complexation reaction [HfF3(OH)(H2O)2] + HF ⇌ [HfF4(H2O)2] + H2O in aqueous medium / LC-ωPBE-D3(BJ)/SMD//B3LYP-D4 with no outer waters (remark: not checked against measurements, and ωB97M-V/SMD's mean absolute error on binding constants is 8.1 log units) / log10 of the equilibrium constant at 25 °C: 10.8
low-density a-InGaZnO4 (ρ = 4.75 g/cm³), In atom (with a share of the trapped electrons; neighbours O at 2.19 and 2.44 Å; nearest metal Zn at 3.35 Å; 2.91 Å from the defect) at an O vacancy holding one H (charge -1; as H on metal; the missing O was bonded to 3 In; nearest metals In at 2.0 Å, In at 2.6 Å, In at 2.9 Å, Zn at 3.1 Å and In at 3.6 Å) / r2SCAN (remark: a learned potential made the glass; metals trap two of the electrons, and in HSE06 such forms are almost never as stable as charge +1) / gain of s electrons in the atom's sphere (relative to the same atom without the defect): 0.41